Calculated properties

At the r²SCAN level, a (110)-oriented Ba1 O7 Si2 Zn2 surface (Cmcm, orthorhombic) (remark: about 1.4 eV less on a face of like energy) shows an electron affinity (semilocal DFT) of 3.09 eV and an ionisation energy I at the semilocal level of 7.11 eV.
At the r2SCAN+rVV10 level, a (100)-oriented double perovskite barium indium tantalate surface (remark: from the mean of two faces 2.0 eV apart) shows an electron affinity (semilocal DFT) of 0.47 eV and an ionisation energy I at the semilocal level of 5.28 eV.